Task: estimate the AM05 result for a neutral vacancy on the gallium sublattice (4-fold site) in β-Ga2O3 (30-site supercell).
Answer: total magnetic moment per cell 3 μB and max. atomic spin moment m_s 0.788 μB

Q: What does PBE give for tetragonal NbAsO5 (P4/nmm) (remark: doubtful)?
A: The directionally averaged hole effective mass (harmonic mean) is 2.071 m0.

Task: estimate the rev-vdW-DF2 result for a freestanding sheet of rhombohedral MnSnCl6 (R3) (1-layer-thick film).
Answer: ΔE_f -1.08 eV per atom

Q: What does r2SCAN+D4 give for cubic GdLi (Pm-3m)?
A: The mean Fermi velocity ⟨v_F⟩ is 3.727 10⁵ m/s and the max. atomic spin moment m_s is 7.228 μB.

Q: What does PBEsol give for tetragonal RhNiAs (P4/nmm)?
A: The DOS near E_F (about ±0.4 eV) is 0.251 states/eV per atom.

Q: What does PBEsol give for a (001)-oriented surface of orthorhombic RuCoAl (Cmcm) (t_film = 8.5 Å)?
A: The theoretical band gap E_g is 0.00 eV.

Task: estimate the MACE-MPA-0 (machine-learned potential) result for Al2PSb (P3m1).
Answer: cell volume per atom 24.9 Å3/atom

Q: What does PBE+D3(BJ) give for a bromine substitutional on sulfur (next to 1 Cu and 3 Ga) in orthorhombic CuGaS2 (Pmn21) (1 in every 16 substituted) (remark: doubtful)?
A: The DOS near E_F (about ±0.4 eV) is 0.137 states/eV per atom.